First-principles data

HSE06 ΔSCF on r²SCAN+rVV10 geometries predicts that a surface Hf atom (bonded to 7 O; 3.1 Å below the adsorbate-free surface's top heavy atom) beside intact adsorbed TiF4 on amorphous HfO2 surface at a coverage of 6.7 OH per nm² (coverage 0.84 × 10¹⁴ cm⁻²) (remark: its lab check passed, but had no case like this; one small patch, and a learned potential made the glass; partly dissociated, with a bond stretched by over 18%; a bond of the surface opens; less sure for a transition metal in a compound) has a ΔBE(Hf 4f7/2) vs. the substrate peak of 0.59 eV.